compound  system  theory  remark  d(Hf–N) of the reacting pair at the TS [Å]  d(N–W) of the reacting pair at the TS [Å]
bare tungsten(110)  reaction Hf(NMe2)4 → Hf(NMe2)3* + NMe2* (Hf(NMe2)4 = tetrakis(dimethylamido)hafnium) at a full inhibitor layer of imidazole (bound by imidazole → C3H3N2* + ½ H2; 6.1 per nm²), less one molecule per cell,, 1.48 nm² supercell  r2SCAN+rVV10  the inhibitors move aside, over an unknown barrier  2.82  2.15